Simulation summary

HSE06@PBE predicts that Ba3SrTe4 (Pm-3m) (-1% uniaxial strain along [110]) has a computed lowest direct band-gap energy E_dir of 2.137 eV.
DFT (PBE) gives Li2ZrWO6 (R3) (-4.5% biaxial strain in the (0001) plane) a computed lowest direct band-gap energy E_dir of 3.183 eV.
r2SCAN meta-GGA predicts that NiPS3 (C2/m) has a computed lowest direct band-gap energy E_dir of 1.631 eV. As measured, it has an optical gap of 1.6 eV (monoclinic).
GW (G0W0@PBE) gives Cu2InGaO4 (P-3m1) (at 3 GPa) a computed lowest direct band-gap energy E_dir of 2.336 eV.
HSE06 hybrid DFT gives a 2D sheet of SnGeSb4Te8 (-0.8% uniaxial strain in its plane, at right angles to a shortest lattice vector) a computed lowest direct band-gap energy E_dir of 0.549 eV.
DFT (PBEsol) gives HfSiC2 (P3m1) a computed lowest direct band-gap energy E_dir of 1.125 eV.
HSEsol predicts that Al4P2AsSb (Cm) has a computed lowest direct band-gap energy E_dir of 1.496 eV.
HSE06@PBE predicts that ZrMo2O8 (P-3m1) (-0.75% biaxial strain in the (0001) plane) has a computed lowest direct band-gap energy E_dir of 4.984 eV.